Calculated properties

[LAK with a full core hole on r2SCAN geometries] amorphous In-Ga-Zn oxide (In:Ga:Zn = 2:3:1), O atom (neighbours Ga at 1.84 Å (which has 4 O), Ga at 1.87 Å (4 O), In at 2.17 Å (5 O); 2.86 Å from the defect) at an O vacancy (charge +2; the missing O was bonded to 2 Ga and 1 Zn; nearest metals Zn at 2.2 Å, In at 2.5 Å, Ga at 2.7 Å, Ga at 3.0 Å and Zn at 3.2 Å), 1 eV broadening, energy scale calibrated to ZnO's measured peak (remark: such values missed their lab check; a learned potential made the glass): O K-edge XANES onset energy at σ = 0.25 Mb = 532.75 eV, centre of gravity of the oxygen K-edge X-ray absorption spectrum over 528–548 eV = 538.36 eV, 1st peak energy in O K-XANES (of 3 peaks) = 534.5 eV, O K-edge absorption peak energy (2nd of 3 peaks) = 543.1 eV, O K-edge photoabsorption peak location (no. 3 of 3) = 545.5 eV
[HSE06 hybrid DFT] monoclinic HfO2 in P21/c, La on Hf's site next to Ta on Hf's site, charge +1, spin 1/2, about C1 symmetry, nucleus: Hf with 7 O at 2.00 to 2.42 Å, 2.09 Å from the atom with the most spin (remark: the isotropic part lacks core polarization): principal component of A(¹⁷⁷Hf) with the smallest absolute value = -22.8 MHz, ¹⁷⁷Hf A-tensor eigenvalue of intermediate magnitude = -24.8 MHz, ¹⁷⁷Hf A-tensor eigenvalue of largest magnitude = -26.9 MHz
[HSE06 hybrid DFT] ordered Hf0.5Zr0.5O2 in Pc, titanium–strontium complex (Ti_Hf–Sr_Hf), polar orthorhombic phase, Hf and Zr in alternate (001) planes, charge -1, spin 1/2, about C1 symmetry, nucleus: O with 1 O at 2.07 Å, 1 Hf at 2.08 Å, 1 Zr at 2.10 Å and 1 Sr at 2.33 Å, with the most spin (remark: this charge is never the stable one): oxygen-17 hyperfine interaction tensor eigenvalue closest to zero = 38.6 MHz, intermediate-magnitude principal value of the ¹⁷O hyperfine tensor = 39.7 MHz, principal component of A(¹⁷O) with the largest absolute value = -248 MHz, core contribution to the ¹⁷O Fermi contact term = 82.1 MHz
[RPBE//rev-vdW-DF2] the reaction SiH2I2* → SiHI2* + H* on Ru/Si-terminated CsCl-type RuSi(110) precovered with 3.1 PF3 per nm², 0.97 nm² cell (remark: the clean surface's value is doubtful): change in transition-state energy from the clean surface, with both energies relative to the gas = 1.53 eV
[HSE06 on r2SCAN+rVV10 geometries] polar orthorhombic (Pca21) Hf0.5Zr0.5O2 with Ce on 12.5% of the cation sites, clamped to the polar phase's (001) plane at +2% biaxial strain, in its own lowest orientation, one quasi-random Hf14Zr14Ce4O64 cell (remark: not checked against measurements): relative energy with respect to the ferroelectric Pca2_1 film = -12.3 meV per formula unit
[r2SCAN meta-GGA] N_O defect in a-In-Ga-O (In/Ga = 1/5), at an O site originally bonded to Ga at 1.84 Å, Ga at 1.91 Å, Ga at 1.95 Å, Fermi level at the conduction band minimum, against ½N2 and ½O2 (remark: a learned potential made the glass; not checked against measurements, and a related check on crystals missed; one site in one model): E_form, charge state +1 = 5.77 eV, E_form, charge state -1 = 3.39 eV
[ωB97M-V//ωB97X-D3(BJ)] gas-phase dissociative electron attachment e⁻ + ScH(tBu)2 → Sc(tBu)2 + H⁻ (remark: not checked against measurements): thermodynamic threshold (T = 0 K) = 2.55 eV
[r2SCAN ΔSCF] amorphous indium-gallium oxide (1:2 In:Ga), O atom (of a hydroxyl; neighbours Ga at 1.93 Å (which has 4 O), In at 2.28 Å (7 O); H at 1.003 Å; 1.0 Å from the defect) at interstitial H (charge -1; as a hydroxyl; nearest metals Ga at 2.4 Å, In at 2.6 Å, Ga at 2.7 Å, Ga at 2.8 Å and Ga at 3.1 Å) (remark: a learned potential made the glass; metals trap two of the electrons, and in HSE06 such forms are almost never as stable as charge +1; includes a lasting rearrangement of the glass; without the cell's charged background, about 0.2 eV higher per unit of positive charge): ΔE_B(O 1s) with respect to the pristine-film O average = 0.81 eV
[r2SCAN+rVV10] amorphous SiO2 surface with OSiMe3 and OH coverages of 2.1 and 2.1 nm⁻², respectively, etch step (*O)3Si(OH) + HF(g) + H2O(g) → (*O)2SiF(OH) + *OH + H2O(g) (HF breaking the Si-O back bond, with H2O as the proton's relay), at the Si that starts bonded to O at 1.60, O at 1.61, O at 1.62 and O at 1.65 Å, whose 1.61 Å bond breaks, 1.45 nm² cell (remark: one patch of a glass that a learned potential made; one site of one small amorphous model): dipole moment change Δμ_z per cell (z pointing out of the surface, after minus before the step, any volatile product removed) = 0.06 e Å
[r2SCAN+rVV10] clean GaP(110), reaction SbH3(g) → SbH2* + H* (dissociative adsorption; SbH2 goes to the Ga atom and H to the P atom) at two bonded surface atoms (bare Ga and bare P), 1.25 nm² cell: saddle-point distance R(Sb···Ga) of the bond formed in the reaction = 2.69 Å, saddle-point distance R(H···P) of the bond formed in the reaction = 1.78 Å, TS bond length of the scissile Sb-H bond = 1.96 Å, lower bound on the imaginary barrier frequency ω‡ = 803 1/cm
[HISS] hexagonal boron nitride, magnesium dopant on a boron site (Mg_B), net spin 2 μB at charge +1 and 1 μB at charge 0 (remark: it has rearranged away from the named sites; such values missed their lab check): vertical PL energy, conduction band electron captured by the defect at q = +1 = 4.27 eV, vertical excitation energy from the defect level to the CBM, initial charge state 0 = 5.63 eV, E_em^vert (h⁺ capture, initial q = 0) = 0.63 eV, vertical hole photoionization energy of the defect in charge state +1 = 1.99 eV
[DFT (PBEsol)] Pca2₁ HfO2 with 12.5% Sc on cation sites, compensated by vacancies on 3.12% of O sites, (111) film at -2% biaxial strain, one quasi-random Hf28Sc4O62 cell, uniform polarization reversal with oxygen crossing the cation planes, through Pbcm (remark: not checked against measurements; includes an atom's hop to another site): ferroelectric switching barrier = 160.3 meV per formula unit, energy of the polarization-reversed state with respect to the starting state, for a fixed dopant arrangement = 6.6 meV per formula unit, half the switched polarization along c = 71.9 μC/cm2
[HSE06 ΔSCF on r2SCAN+rVV10 geometries] AlN(10-10) with 1 ML of NH2 on Al and 1 ML of H on N (1 ML = one per top-layer atom of that element), Ta atom (in H7N3Ta; bonded to 3 N, and to 2 N of the surface) of the adsorbed product of the step N-H* + N-Ta(NH2)4* → (N)2Ta(NH2)3* + NH3 (earlier: TaCl5 binds at N-H and loses Cl as HCl, then NH3 replaces the grafted group's Cl with NH2, releasing HCl (four times)), coverage 1.08 per nm² (remark: its lab check passed, but had no case like this; one NH2 had gained or lost an atom beforehand, which the equation doesn't show; its calibration, in a metal, may not carry over; the product may have lower forms; less sure for a transition metal in a compound): Ta 4f7/2 binding energy (referenced to the vacuum level of the adsorbate-free surface, calibrated to one measured line) = 28.27 eV
[RPBE ΔSCF on r2SCAN+rVV10 geometries] CoSi2(111) without adsorbates, its outer trilayer consisting of one Co plane between two Si planes, Cl atom (bonded to Si and Co of the surface) of reacted WOCl4 (split into Cl2OW (on Co and Si), Cl (on Si) and Cl (on Co and Si)), coverage 0.91 per nm² (remark: its lab check passed, but had no case like this; other products may be lower): BE(Cl 2p3/2) relative to the Fermi edge with single-line experimental calibration = 198.73 eV
[binary-encounter-Bethe (BEB) theory on G0W0 levels//ωB97X-D3(BJ)] gaseous SbCl2(OtBu), name: (tert-butoxo)dichloroantimony (remark: not checked against measurements): total electron-impact ionization cross section Q_ion(12 eV) = 0.524 Å², total electron-impact ionization cross section Q_ion(15 eV) = 3.26 Å², total electron-impact ionization cross section Q_ion(20 eV) = 8.97 Å², total electron-impact ionization cross section Q_ion(30 eV) = 16.9 Å², total electron-impact ionization cross section Q_ion(50 eV) = 23.2 Å², total electron-impact ionization cross section Q_ion(70 eV) = 24.3 Å²
[HSE06 hybrid DFT] an O vacancy with added H near the interface of monoclinic HfO2(001) on amorphous SiO2, 0.7 Å into the monoclinic HfO2 from interface 1 (remark: one site in one model; a metastable level; the passivant doesn't stay bonded at the defect; a nearby site is lower; a lower state of another sort isn't counted; its depth differs with its charge; this method missed its lab check): trap level E_t(+2/+1) above E_V of monoclinic HfO2 = 1.41 eV